First-principles data

Hf3NbO8 (P-4m2) by LDA (remark: doubtful) → DOS within ~0.4 eV of E_F 0.260 states/eV per atom
Nb6CN2 (#162), P-31m order with 33% unlike pairs by LDA → DOS within ~0.4 eV of E_F 0.381 states/eV per atom
MnGa4 (#229), +1.2% biaxial strain in the (001) plane by PBEsol (remark: doubtful) → DOS within ~0.4 eV of E_F 0.372 states/eV per atom, energy difference ΔE with respect to the unstrained lattice 2.977 meV per atom
TaSnPt2Te8 (#10), +1.5% biaxial strain in the (001) plane by r2SCAN+D3(BJ) → DOS within ~0.4 eV of E_F 0.494 states/eV per atom, energy difference ΔE with respect to the unstrained lattice 2.324 meV per atom, average in-plane normal stress (+ tensile, − compressive) 0.948 GPa
PbRuO4 (P-421m), -1% biaxial strain in the (100) plane by PBE (remark: doubtful: the average over energy may be far from the value at the Fermi level itself, and can even change the other way) → DOS within ~0.4 eV of E_F 0.416 states/eV per atom
VMoCo2Si2 (Pmn21), +0.75% biaxial strain in the (001) plane by PBEsol → DOS within ~0.4 eV of E_F 0.748 states/eV per atom, energy difference ΔE with respect to the unstrained lattice 1.826 meV per atom, average in-plane normal stress (+ tensile, − compressive) 3.166 GPa
W2Ti2SeTe7 (#156) by rev-vdW-DF2 → DOS within ~0.4 eV of E_F 0.434 states/eV per atom
W2TiVO8 (#47), +1.5% biaxial strain in the (001) plane by PW91 (remark: doubtful) → DOS within ~0.4 eV of E_F 0.646 states/eV per atom
inverse spinel Fe3O4, at 6 GPa by r2SCAN → DOS within ~0.4 eV of E_F 0.399 states/eV per atom, spin polarization P close to the Fermi level -84.71 %, maximum site-projected spin moment 3.744 Bohr magnetons; vs measured: Fe3O4 (Fd-3m) at ambient pressure: ordered moment 3.6 μB (single crystal, for Fe, 298 K, B (octahedral) site, possibly 1.2% Ti, room temperature uncertain)
Pb5Ge11 (P3m1), +3% biaxial strain in the (0001) plane by r2SCAN → DOS within ~0.4 eV of E_F 0.156 states/eV per atom, average in-plane normal stress (+ tensile, − compressive) 2.893 GPa
MnFe2CoNi8 (#25) by r2SCAN → DOS within ~0.4 eV of E_F 0.555 states/eV per atom, spin polarization P close to the Fermi level -41.23 %, maximum site-projected spin moment 3.613 Bohr magnetons
TiMo2NbS8 (#156), -3% uniaxial strain along [1-100] by LDA (VWN) → DOS within ~0.4 eV of E_F 0.297 states/eV per atom